First-principles data

At the PET-OMat-S (machine-learned potential) level, CSi3 in P-6m2 (+2.25% biaxial strain in the (0001) plane, other dimensions held) shows an E_strain of 8.611 meV/atom and a mean in-plane stress σ_∥ (positive = tensile) of 4.071 GPa.

At the DFT (r2SCAN) level, gallium antimonide (+0.8% (111) biaxial strain) shows an E_strain of 1.414 meV/atom and a mean in-plane stress σ_∥ (positive = tensile) of 0.966 GPa.

According to r2SCAN+D3(BJ), orthorhombic perovskite yttrium indium oxide (+0.8% (010) biaxial strain) has an E_strain of 1.303 meV/atom and a mean in-plane stress σ_∥ (positive = tensile) of 2.026 GPa.

According to PET-OMAD-S (machine-learned potential), ZnO in P42/mnm (+2.4% uniaxial strain along [001], other dimensions held) has an E_strain of 5.052 meV/atom and a uniaxial normal stress (compression negative) of 5.405 GPa.

According to MACE-MPA-0 (machine-learned potential), ordered Si₀.₅Ge₀.₅ in P-4m2, no. 115 (ε_[100] = +1%, uniaxial) has an E_strain of 0.801 meV/atom and a uniaxial normal stress (compression negative) of 1.169 GPa.

At the MS-B86bl level, scandium silver selenide (ScAgSe₂) in R3m, no. 160 (ε_[0001] = -1.5%, uniaxial) shows an E_strain of 1.544 meV/atom and a uniaxial normal stress (compression negative) of -1.297 GPa.

According to DFT-PBEsol, scandium indium aluminum nitride (Sc₂InAlN₄) in Pm, no. 6 (+1.5% (010) biaxial strain) has an E_strain of 3.658 meV/atom and a mean in-plane stress σ_∥ (positive = tensile) of 3.149 GPa.

According to DFT (r2SCAN), silver zinc lead sulfide (Ag₂ZnPbS₄) in I-4, no. 82 (-1% (001) biaxial strain) has an E_strain of 0.702 meV/atom and a mean in-plane stress σ_∥ (positive = tensile) of -0.482 GPa.

According to DFT (r2SCAN), half-Heusler SnIrNb (-1.6% (001) biaxial strain) has an E_strain of 9.516 meV/atom and a mean in-plane stress σ_∥ (positive = tensile) of -4.724 GPa.

According to DFT (r2SCAN), 10H-zinc sulphide (-0.75% (11-20) biaxial strain) has an E_strain of 0.966 meV/atom and a mean in-plane stress σ_∥ (positive = tensile) of -1.052 GPa.

At the hybrid DFT (HSE06) level, CaSnS2 in P4/mmm (-3% biaxial strain in the (001) plane) shows an E_strain of 23.20 meV/atom and a mean in-plane stress σ_∥ (positive = tensile) of -5.444 GPa.

At the GFN1-xTB (tight binding) level, GeSi10C in P3m1 (-1% biaxial strain in the (0001) plane) shows an E_strain of 2.678 meV/atom and a mean in-plane stress σ_∥ (positive = tensile) of -2.116 GPa.

At the DFT (LDA) level, mercury selenide in P3₂21, no. 154 (ε_[1-100] = -0.75%, uniaxial) shows an E_strain of 0.250 meV/atom and a uniaxial normal stress (compression negative) of -0.314 GPa.

At the DFT-PBEsol level, Al₂BAs₃ in P3m1, no. 156 (+2% (0001) biaxial strain) shows an E_strain of 7.895 meV/atom and a mean in-plane stress σ_∥ (positive = tensile) of 3.129 GPa.

At the PET-OMat-S (machine-learned potential) level, wurtzite CdSe in P63mc (-1.5% biaxial strain in the (11-20) plane, other dimensions held) shows an E_strain of 4.463 meV/atom and a mean in-plane stress σ_∥ (positive = tensile) of -1.638 GPa.

At the DFT (LDA) level, titanium orthosilicate in I-4, no. 82 (+1.5% (001) biaxial strain) shows an E_strain of 2.285 meV/atom and a mean in-plane stress σ_∥ (positive = tensile) of 1.276 GPa.